Simulation summary

Task: estimate the PET-MAD-S 1.6+D3(BJ) (machine-learned potential) result for ZnCdSiF8 (Cm) (remark: doubtful: the cell and its end members may not have kept one structure).
Answer: energy of mixing ΔE_mix (reference states: Zn2SiF8 and Cd2SiF8, both in space group C2/m) 6.887 meV/atom